Simulation summary

At the GW (G0W0@PBE) level, HfSiO4 (space group Cmmm) (+2.4% equibiaxial strain in (001)) shows a calculated minimum direct band gap of 3.503 eV.
According to BLYP, Fe3P2O10 (space group C2/m) (+2% uniaxial deformation along [100], cell otherwise fixed) has a magnetic moment of 0.78 μB/atom.
At the PBE level, Co6HfGe6 (space group P6/mmm) shows a largest atomic spin magnetic moment of 0.000 μ_B.
According to PBE+D3(BJ), NbBiC2 (space group P6_3mc) has a density of 7.426 g/cm³, a mean NN distance of 2.125 angstrom, a unit-cell parameter a of 3.446 angstrom and a mean Bi-site bond distance (CN = 3) of 2.308 angstrom.